Calculated properties

[hybrid DFT (HSE06)] Al₃In₃P₂As₄ (P3m1), (0001) in-plane biaxial strain of -1.5%: strain perpendicular to the (0001) plane = 0.807 %
[DFT (r2SCAN)] In6P4AsSb (P3m1), -3% biaxial strain in the (0001) plane: strain perpendicular to the (0001) plane = 1.670 %
[DFT (r2SCAN)] Hg₄Mg₂SSe₅ (P3m1), (0001) in-plane biaxial strain of -2%: strain perpendicular to the (0001) plane = 1.804 %
[DFT (r2SCAN)] CuNiPdY₃Si₃ (P6̄), (0001) in-plane biaxial strain of +1.2%: strain perpendicular to the (0001) plane = -1.076 %
[DFT (r2SCAN)] Cu₅MgS₅Se (P3m1), (0001) in-plane biaxial strain of +1.5%: strain perpendicular to the (0001) plane = -1.460 %
[r2SCAN+D3(BJ)] AsP3 (R3m), -1.5% biaxial strain in the (0001) plane: strain perpendicular to the (0001) plane = 14.48 %
[DFT (PBEsol)] NiPdMn₂Sb₂ (R3m), (0001) in-plane biaxial strain of +2%: strain perpendicular to the (0001) plane = -1.870 %
[DFT (r2SCAN)] LaLuAsBi (R3m), (0001) in-plane biaxial strain of +1.5%: strain perpendicular to the (0001) plane = -1.378 %
[hybrid DFT (HSE06)] MgCd3SeTe3 (P3m1), -2.4% biaxial strain in the (0001) plane: strain perpendicular to the (0001) plane = 1.945 %
[hybrid DFT (HSE06)] TiTlLiF₆ (P312), (0001) in-plane biaxial strain of +3%: strain perpendicular to the (0001) plane = -2.341 %
[r2SCAN+D3(BJ)] ZrNb₂SeTe₅ (P3m1), (0001) in-plane biaxial strain of -1.2%: strain perpendicular to the (0001) plane = 0.750 %
[hybrid DFT (HSE06)] Bi₂Rb₃Cs₃ (P3m1), (0001) in-plane biaxial strain of -1.6%: strain perpendicular to the (0001) plane = 0.658 %